DFT results

Within r2SCAN+rVV10, the band of the skeletal bend at CH bonded to two C and two Mo (mixed with the bend of CH bonded to two C and two Mo; the higher in wavenumber of 2 such; one mode per cell) at the reacting site before the step C5H5* + H* → CpH (earlier: CpH dissociates at a bond to H) on clean Mo(110) surface (simulation cell of 1.1 nm²) is found to have a share of the named motion in the band of 43 %.

The band of the rock of CH3 bonded to C (mixed with the rock of CH3 bonded to N; one mode per cell) at the reacting site after the step (O)2Hf(NEtMe)2* + H2O → (O)2Hf(NEtMe)(OH)* + HNEtMe (earlier: Hf(NEtMe)4 binds at O-H and loses NEtMe as HNEtMe, then the grafted group loses NEtMe as HNEtMe to another O-H) on amorphous SiO2 slab bearing 4.1 OH per square nanometer of surface (simulation cell of 1.5 nm²) was studied in r2SCAN+rVV10 (remark: one small patch, and a learned potential made the glass; the product may have lower forms), where its share of the named motion in the band equals 34 %.